rutile GeO2 (P42/mnm), Ga on Ge's site, net spin 1 μB at charge 0 and 0 μB at charge -1
functional: HSE06
remark: from an extrapolated curve; such values missed their lab check
relaxation energy (charge 0, from the geometry of charge -1): 0.90 eV
Huang Rhys factor (charge 0, from the geometry of charge -1): 19

GaN (gallium nitride), calcium–cadmium complex (Ca_Ga–Cd_Ga), total spin moment of 0 μB in the 0 charge state and 1 μB in the -1 charge state
functional: HSE06
remark: the spin is unsure; may be a broken-symmetry spin state; from an extrapolated curve; such values missed their lab check
relaxation energy (charge 0, from the geometry of charge -1): 0.50 eV
Huang Rhys factor (charge 0, from the geometry of charge -1): 14

α-quartz SiO2 (P3221), Hf on Si's site next to interstitial Na, net spin 0 μB at charge +1 and 1 μB at charge 0
functional: DD-r2SCAN
remark: one charge is never the lowest (negative U); from an extrapolated curve; such values missed their lab check
relaxation energy (charge 0, from the geometry of charge +1): 1.83 eV
Huang Rhys factor (charge 0, from the geometry of charge +1): 60

Si (silicon), aluminum–oxygen complex (Al_Si–Oᵢ), total spin moment of 0 μB in the +1 charge state and 1 μB in the 0 charge state
functional: DD-r2SCAN
remark: one charge is never the lowest (negative U); from an extrapolated curve; such values missed their lab check
relaxation energy (charge +1, from the geometry of charge 0): 0.59 eV
relaxation energy (charge 0, from the geometry of charge +1): 1.00 eV